First-principles data

1. TS of H3O⁺-assisted aqueous acid hydrolysis of the Sn–O bond in the Sn(OH)3–OSn(OH)3 cluster model of SnO2, 6 further explicit waters, etchant at 1 mol/L, hydrolysis; at this point: Sn-O breaks and 2 H transfers: ωB97M-V/SMD//B3LYP-D4 WBI(Sn–O_leaving) 0.20, IAO partial charge of the central Sn 1.96 e, leaving O atom charge (IAO) -0.75 e
2. reaction intermediate for Sn–O bond cleavage by F⁻ in Sn(OH)-OSnOH (SnO cluster model) in aqueous solution, 3 further explicit waters, etchant at 1 mol/L, a path on which the metal first binds the new group; at this point: with the bond whole and a new group other than water on the metal: ωB97M-V/SMD//B3LYP-D4 WBI(Sn–O_leaving) 0.46, IAO partial charge of the central Sn 1.09 e, leaving O atom charge (IAO) -0.86 e, WBI of the newly formed Sn–F bond 0.43
3. the third intermediate in the aqueous cleavage of the Sn-O bond of Sn(OH)3-OSn(OH)3 (a cluster model of SnO2) by HF2⁻, no further explicit waters, etchant at 1 mol/L, a path on which the metal first binds the new group; at this point: with the bond whole and a new group other than water on the metal: ωB97M-V/SMD//B3LYP-D4 WBI(Sn–O_leaving) 0.43, IAO partial charge of the central Sn 2.06 e, leaving O atom charge (IAO) -0.86 e
4. transition state of OH⁻-mediated Sn-O bond scission in SnF3-OSn(OH)3 (a SnO2 cluster model) in aqueous solution, 3 further explicit waters, etchant at 1 mol/L, hydrolysis; at this point: Sn-O breaks: ωB97M-V/SMD//B3LYP-D4 WBI(Sn–O_leaving) 0.03, IAO partial charge of the central Sn 2.10 e, leaving O atom charge (IAO) -0.96 e